DFT results

(010)-oriented monoclinic Au2In2Sn surface in P21/m, 9.4 Å thick film / r²SCAN+SOC / theoretical band gap 0.00 eV
Ba4Bi2O in I4mm, (100) surface, 5.2 Å film / HISS (remark: doubtful: the cells may differ in a second way, such as a distortion that only some of them made, so their differences needn't come from the stated change) / theoretical band gap 1.00 eV